Calculated properties

* bulk ScF3 (space group Pm-3m), etch reaction ScF3(s) + HCl(g) → ScF2Cl(g) + HF(g): HSE06-D3(BJ)//r2SCAN+rVV10 (remark: only r2SCAN+rVV10 has a lab check's verdict) overall reaction energy per atom removed 3.75 eV
* bulk Ir crystal (space group Fm-3m), etch reaction Ir(s) + 2 HCl(g) + PMe3(g) → IrCl2(PMe3)(g) + H2(g): r2SCAN+rVV10 overall reaction energy per atom removed 0.67 eV